Calculated properties

With PBEsol on HSE06 geometries, we obtain for C on B's site next to interstitial H in h-BN (P63/mmc) (at the measured lattice, charge +1, spin 1/2, about C3v symmetry, nucleus: N with 1 C at 1.43 Å and 2 B at 1.47 Å, 2.03 Å from the atom with the most spin, mean of 3 alike) (remark: this charge is never the stable one) a ¹⁴N Fermi contact hyperfine constant of 7.27 MHz, a dipolar hyperfine coupling T of ¹⁴N (A∥ = A_iso + 2T) of 7.33 MHz, a ¹⁴N quadrupole coupling constant e²qQ/h of 2.45 MHz and a spin density integrated over the atom's Voronoi cell of 0.136 electrons.
Calculations on one impact of a neutral 50 eV Ar atom on β-phase Si3N4(0001) bearing NH2 and NH at 6.0 and 6.0 per nm², after addition of HCl at 2.7 per nm² (incident along the normal, on a line that passes 1.67 Å from Cl 1.9 Å above the top and 1.51 Å from H 0.5 Å above the top, slab at 0 K, at the moment of the greatest force on the projectile) with DFT-r2SCAN (remark: not checked against measurements; one trajectory, not a mean) yield a potential energy relative to the slab at rest and the projectile at infinity of 12.55 eV.
With DFT-r2SCAN, we obtain for an O atom (bonded to 2 In, 1 Ga and 1 Zn; 3.23 Å from the defect) at an O vacancy holding one H (charge -1; as H on metal; the missing O was bonded to 1 Ga and 3 Zn; nearest metals Zn at 1.6 Å, Zn at 1.8 Å, Ga at 1.9 Å, Zn at 2.0 Å and In at 3.4 Å) in non-crystalline InGaZnO4 (remark: such values missed their lab check; a learned potential made the glass; metals trap two of the electrons, and in HSE06 such forms are almost never as stable as charge +1) a nuclear quadrupole coupling constant C_Q of ¹⁷O of -1.28 MHz and an EFG asymmetry parameter η of 0.80.
With ωB97M-V/SMD//B3LYP-D4, we obtain for the Ge–Ge bond-breaking reaction of NH4⁺/HF2⁻ with GeH2(OH)-GeH3, a cluster model for germanium, in water (associative mechanism, not the lowest pathway located, 3 additional explicit waters, preformed etchant complex at 1 mol/L) (remark: this method missed its lab check; rough, as a constrained structure stands in for a saddle; ωB97M-V's barriers for Ge and SiGe are far above those from measured etch rates) a free energy of activation ΔG_act (25 °C, max. rise from reactants or any prior minimum) of 132.4 kJ/mol.
With LAK on r2SCAN geometries, we obtain for an In atom (bonded to 5 O; to 6 O without the defect; 2.62 Å from the defect) at an O vacancy with two H 4.1 and 4.2 Å away (charge 0; as two H on metals; the missing O was bonded to 4 In; the metals nearest to the vacant site are In at 2.3 Å, In at 2.6 Å, In at 2.6 Å, In at 2.8 Å and Zn at 3.0 Å) in amorphous In-Zn oxide (In:Zn = 1:2) (remark: such values missed their lab check, which had only other elements; a learned potential made the glass) an indium-115 quadrupolar coupling C_Q of 351 MHz.
Calculations on NH2OH + SiH3(GeH3) → GeH2(ONH2)(SiH3) + H2 (in water) (pure water as a continuum only, non-dissociated solutes at 1 mol/L) with LC-ωPBE-D3(BJ)/SMD//B3LYP-D4 (remark: checked against only a few measurements) yield a ΔG_rxn at 25 °C of 18.9 kJ/mol.
Calculations on C on Hf's site near the interface of monoclinic HfO2(001) on amorphous SiO2 (0.4 Å into the monoclinic HfO2 from interface 2, at a site bonded to 7 O) with DFT-HSE06 (remark: one site in one model; shallow levels aren't counted; includes a wider rearrangement of the stack; its depth differs with its charge) yield a lowest-formation-energy charge state at the VBM of monoclinic HfO2 of 2 e and a stable q for EF = CBM of monoclinic HfO2 of -2 e.
With DFT-r2SCAN, we obtain for O-site vacancy in amorphous quaternary In–Hf–Zn–O, In:Hf:Zn = 3:1:2 (EF at the CBM, referenced to ½O2) (remark: a learned potential made the glass; not checked against measurements) a σ of the defect formation energy E^f over all sampled sites for q = +2 of 0.58 eV.
Calculations on HCOOH* → HCOO* + H*, Ru(0001), 3.1 Me-amd nm⁻² precoverage (1.59 nm² cell, Me-amd: N,N'-dimethylacetamidinate) with harmonic transition-state theory on optB88-vdW//rev-vdW-DF2 (remark: the same calculation in rev-vdW-DF2 missed its lab check on clean surfaces' barriers) yield a base-10 logarithm of the forward reaction rate constant in s⁻¹ at 200 °C of 11.9, a base-10 logarithm of the forward reaction rate constant in s⁻¹ at 300 °C of 11.9, a base-10 logarithm of the forward reaction rate constant in s⁻¹ at 400 °C of 11.9 and a log10 of the backward rate constant in site⁻¹ s⁻¹ at 300 °C and unit coverages of 4.3.
Calculations on the etch reaction CuO(s) + 2 HCl(g) + NH3(g) → CuCl2(NH3)(g) + H2O(g) of bulk solid CuO (P21/c) with HSE06-D3(BJ)//r2SCAN+rVV10 (remark: only r2SCAN+rVV10 has a lab check's verdict; r2SCAN+rVV10 distorts this crystal's cell) yield an overall reaction energy, normalised to the number of atoms removed of -0.84 eV.
With PBEsol (partly with r2SCAN force constants) + T-matrix and Boltzmann transport, we obtain for W at the Al position (W_Al) in AlN (charge state +2, 1 unpaired electron, free-carrier scattering neglected, defect concentration 1×10²⁰ cm⁻³, directionally averaged) (remark: the same calculation in r2SCAN missed its lab check on dopants that give free carriers; the defect's scattering is probably a little low; leaves out scattering by the defect's spin or reorientation; from a small supercell, whose images affect the defect strongly; the force constants are rough; sensitive to a small gap between the defect's levels) a thermal conductivity (lattice part, 200 K) of 103 W/mK, a thermal conductivity (lattice part, 400 K) of 73.2 W/mK and a thermal conductivity (lattice part, 600 K) of 56.5 W/mK.
Calculations on Ir migration by the vacancy mechanism in TaN (P-6m2) (on Ta's site, paired with a vacancy of Ta) with DFT-r2SCAN yield an iridium Bader net charge in the minimum-energy state of 0.27 e, a magnetic moment of the iridium atom in the minimum-energy configuration of 0 μ_B, a defect relaxation volume in the ground state of -2.6 Å³ and a nearest iridium-nitrogen separation in the lowest-energy state of 1.97 Å.
With r2SCAN+rVV10//rev-vdW-DF2, we obtain for the CO adlayer on the Al-terminated Ni2Al3(10-11) surface (periodic surface cell of 1.21 square nanometres) (remark: not checked against measurements; the surface itself rearranges; a forced packing, past saturation) an average binding energy per adsorbate at 14.1 per nm², with negative meaning bound of -0.63 eV.
With DFT-r2SCAN, we obtain for P on N's site next to interstitial F in wurtzite GaN (P63mc) (charge -1, Cs symmetry, local vibrational mode: the 4th highest of 9, mostly of atoms other than the defect's F, in a phonon gap) (remark: the structure may be metastable in r2SCAN) a modal KE fraction (N neighbour, 2.40 Å from defect F) of 0.68, a modal KE fraction (N neighbour, 2.33 Å from defect F) of 0.08, a kinetic energy fraction of the mode localized on the larger contributor of the 2 Ga neighbors at 1.95 Å from the defect F of 0.03 and a kinetic energy fraction of the mode localized on the smaller contributor of the 2 Ga neighbors at 1.95 Å from the defect F of 0.03.
Calculations on CH2 on Ir(211) with 8.2 preadsorbed CH3 per nm² (periodic surface cell of 1.09 square nanometres) with rev-vdW-DF2 (remark: the layer rearranges into a higher form than its reference, and a lower one may exist) yield a q_Bader(ads) of -0.26 e, a work function change upon adsorption, ΔΦ of -0.15 eV and a maximum harmonic vibrational wavenumber of the adsorbate of 2981 cm-1.
With binary-encounter-Bethe (BEB) theory on G0W0 levels//ωB97X-D3(BJ), we obtain for gaseous SiCl3(dmae) (name: trichloro(2-dimethylaminoethoxy)silane) (remark: not checked against measurements) an electron-impact total ionization cross section (TICS) at 70 eV of 28.0 Å², an electron-impact total ionization cross section (TICS) at 100 eV of 27.2 Å², an electron-impact total ionization cross section (TICS) at 200 eV of 21.5 Å², an electron-impact total ionization cross section (TICS) at 500 eV of 12.5 Å² and an electron-impact total ionization cross section (TICS) at 1000 eV of 7.56 Å².
Calculations on Sc-Mo co-doped m-ZrO2 (P21/c), 12.5 cat% Sc and 6.25 cat% Mo (σ = 0, single SQS configuration, Zr26Sc4Mo2O64) with r2SCAN+rVV10 yield a unit-cell angle β of 99.1 degrees and a volume/cation of 34.53 Å³.
Calculations on BAs (F-43m) with Mg on 1.56% of the B sites (5.7×10²⁰ cm⁻³) (periodic array of neutral dopants, at the undoped r2SCAN lattice, no spin-orbit coupling) with DFT-r2SCAN (remark: not checked against measurements) yield a computed band gap Eg of the undoped host of 1.364 eV.
Calculations on Pt(NH2)F5 + NH3 → Pt(NH2)2F4 + HF (gas-phase protonolysis) with ωB97M-V//ωB97X-D3(BJ) (remark: this method missed its lab check on activation energies; strong spin-orbit coupling is left out) yield an activation enthalpy ΔH‡ at 298 K for the triplet pathway from isolated reactants of -12.4 kJ/mol.
With rev-vdW-DF2 with spin-orbit coupling, we obtain for an antiparallel bilayer of GaSe-type AlS on GaS in AbbA CbbC stacking (anion positions in capital letters, lowest plane first, strained to remove the lattice mismatch) (remark: not checked against measurements) a computed E_gap of 1.81 eV.
Calculations on gaseous YCl2(NHtBu) (name: (tert-butylamido)dichloroyttrium) with G0W0@ωB97X-D3(BJ)//ωB97X-D3(BJ) (remark: not checked against measurements) yield a negative of the energy of occupied level 13 relative to vacuum, counted from the highest, degenerate levels grouped of 15.6 eV, a negative of the energy of occupied level 14 relative to vacuum, counted from the highest, degenerate levels grouped of 16.2 eV, a negative of the energy of occupied level 15 relative to vacuum, counted from the highest, degenerate levels grouped of 18.5 eV, a negative of the energy of occupied level 16 relative to vacuum, counted from the highest, degenerate levels grouped of 22.6 eV, a negative of the energy of occupied level 17 relative to vacuum, counted from the highest, degenerate levels grouped of 23.6 eV and a negative of the energy of occupied level 18 relative to vacuum, counted from the highest, degenerate levels grouped of 23.9 eV.
Calculations on the reaction Al(CH3)2Cl* → Al(CH3)Cl* + CH3* on Al-terminated θ-CuAl2(001) precovered with 6.8 I per nm² (1.46 nm² cell) with harmonic transition-state theory on optB88-vdW//rev-vdW-DF2 (remark: the same calculation in rev-vdW-DF2 missed its lab check on clean surfaces' barriers; the saddle has no imaginary mode on a rigid slab; the surface itself rearranges; the layer rearranges into a higher form than its reference, and a lower one may exist; may be too fast, as any rise to the separated fragments isn't counted) yield a base-10 logarithm of the forward reaction rate constant in s⁻¹ at 200 °C of -3.8, a base-10 logarithm of the forward reaction rate constant in s⁻¹ at 300 °C of -1.3, a base-10 logarithm of the forward reaction rate constant in s⁻¹ at 400 °C of 0.5 and a log10 of the reactive sticking coefficient at 300 °C, neglecting site blocking by the layer of -12.5.
Calculations on interstitial H in amorphous SnO2 (156-atom sample no. 1) with HSE06 (relaxed in HSE06) (remark: a learned potential made the glass; the activation energy is too high, to judge by measurements on In-Ga-Zn oxides) yield an Em (long-range, from the deepest site), q = +1 of 1.40 eV.
With rev-vdW-DF2, we obtain for the reaction Co(Me-amd)2(g) → Co(s) + C2H4(g) + C2H2(g) + 4 HCN(g) + 4 H2(g) (Me-amd: N,N'-dimethylacetamidinate) (remark: this method missed its lab check, putting depositions too far uphill) an electronic contribution to the reaction energy of 9.06 eV, a reaction free energy at 200 °C with each gas at 1 bar of 1.76 eV, a reaction free energy at 300 °C with each gas at 1 bar of 0.51 eV and a reaction free energy at 400 °C with each gas at 1 bar of -0.75 eV.